crystal & symmetry & case & functional & remark & result \\
\hline
Gd3O2F4 & I4/mmm & - & PBEsol & - & density 8.181 g/cm³; mean distance to the nearest neighbour 2.243 Å; lattice constant a 3.599 Å; lattice constant c 18.17 Å; mean distance from the O site to its 9 nearest neighbours 2.666 Å \\
AgFe2SbTe4 & Ama2 & - & PBEsol & not the ground state & magnetic moment 0.7 μB/atom \\
Lu2NO & Fd-3m & - & SevenNet-l3i5 (machine-learned potential) & - & bulk modulus 183 GPa \\
In7PAs4Sb2 & R3m & biaxially strained by +4.5% in the (10-10) plane & r2SCAN & - & energy relative to the unstrained cell 35.15 meV/atom; mean in-plane stress, positive in tension 4.032 GPa \\